Formula  Space group  System  Method  Calculated E_gap [eV]  measured
ordered Ga0.2Al0.8N  I-4  -  PBEsol+D3(BJ)  3.25  -
Au1 C4 Cs1 N4 Rb2  Cc  -  AM05  4.28  -
Mo1 N4 V3  P-6m2  -  HSE06  0.00  -
As2 Ga2 In5 P5  R3m  -  GW (G0W0 from PBE)  0.85  -
Cu1 Ni1  Pmmn  -  HSE06  0.00  -
B2 VRu  Pm-3m  +1% biaxial strain in the (110) plane  HSE06  0.00  unstrained VRu (CsCl type, Pm-3m): band gap = 0 eV (a metal, no gap)
ilmenite-type CdSnO3  -  (10-10)-plane biaxial strain: -2.4%  TPSS  1.33  unstrained CdSnO3 (ilmenite, R-3): band gap = 3.07 eV
Ag1 Al1 S4 Si1  I-4  (001)-plane biaxial strain: -0.5%  M06-HF  8.98  -
Nb1 Ni2  Fd-3m  -  vdW-DF  0.00  -
Mg2 O4 Si1  P-3m1  +3% biaxial strain in (0001), no Poisson relaxation  r2SCAN+D3(BJ)-ATM  5.29  unstrained Mg2 O4 Si1 (forsterite, Pnma): band gap = 8.4 eV (single crystal)
ordered Sn0.25Si0.25Ge0.5  P3m1  under 3 GPa  v2-sregTM  0.00  -
AcZn2VN4  I-42m  -2% uniaxial strain along [001]  r²SCAN  1.47  -
CsBrF2  Pnnm  -  DSH  8.31  -
Ge1 O1 Sc1  P4/nmm  -  optB86b-vdW  0.00  -
rhombohedral LaAlO3  -  +1.6% [0001] uniaxial strain, lateral dimensions fixed  HSE06  5.29  unstrained LaAlO3 (perovskite, R-3c): band gap = 5.6 eV
Ag5 Ba2 La1 S1 Se5  Cm  -  DD-RSH-CAM+SOC  2.25  -